DFT results

When a two-dimensional (2D) nanosheet of rhombohedral magnesium bismuth telluride (MgBi2Te4) (space group R-3m) (1 layer) is calculated with r²SCAN+D3(BJ), the direction-averaged hole mass mh (harmonic mean) is 0.443 m0.
When a (001) slab of orthorhombic zirconium nickel silicide (ZrNiSi2) (space group Cmcm) (13.4 Å film) is calculated with SG4, the WF is 4.34 eV.
We ran AM05 on RhPt2Cu5 (space group I4/mmm) and found that its near-Fermi-level density of states (DOS, window half-width ≈ 0.4 eV) is 0.836 states/eV per atom.
We ran hybrid DFT (HSE06) on a (010) film of Ti2Al (about 9 Å thick) and found that its WF is 4.47 eV.
When arsenic substituting for germanium (next to 1 Ge and 3 Sn) in trigonal tin germanide (Sn5Ge7) (space group P3) (1 in 21) is calculated with OFR2 (remark: doubtful: it includes the strain energy of another functional's geometry), the substitution energy E_sub is 0.10 eV.
When a (001) slab of orthorhombic yttrium orthoferrite (space group Pnma) (5.1 Å film) is calculated with hybrid DFT (HSE06) (remark: doubtful: the run may have ended in a false, metastable or unconverged electronic or spin state), the net magnetization is 0.60 μB/atom.
When Cd substituting for Ga in In3Ga2AlSb6 (space group P-4m2) (1 in 4) is calculated with mBEEF (remark: doubtful: it includes the strain energy of another functional's geometry), the substitution energy E_sub is 0.52 eV.
We ran r²SCAN+D3(BJ) on a two-dimensional (2D) nanosheet of monoclinic Mo3 Se7 Te1 V1 (space group Cm) (2 layers) and found that its cleavage energy is 0.50 J m-2.
We ran DFT (r2SCAN) on the neutral zirconium vacancy in tetragonal Zr-Co-Ni compound Zr2CoNi9 (space group P4/mmm) (48-atom cell) (remark: doubtful) and found that its total spin magnetic moment of the cell is 19.31 μ_B.
We ran DFT (r2SCAN) on phosphorus substituting for germanium in tetragonal Ge1 S2 Si1 Y4 (space group I-4m2) (1 in 4) and found that its unit-cell parameter a is 5.699 angstrom, its c-axis length is 11.44 angstrom, its avg. dopant–NN distance (6 neighbors) is 2.835 angstrom and its relative change in volume per atom is -0.736 %.
When the neutral palladium vacancy (site 2 of 5) in tetragonal V-Cr-Pd compound VCrPd14 (space group P4/mmm) (32-atom cell, from the pure elements) is calculated with DFT (r2SCAN), the defect formation energy is 1.28 eV.
We ran SCAN+rVV10 on the neutral palladium vacancy (site 2 of 3) in tetragonal Ba-Pd-In-Sn compound Ba2Pd4InSn3 (space group P-4m2) (30-atom cell, from the pure elements) (remark: doubtful: it includes the strain energy of another functional's geometry) and found that its defect formation energy is 1.22 eV.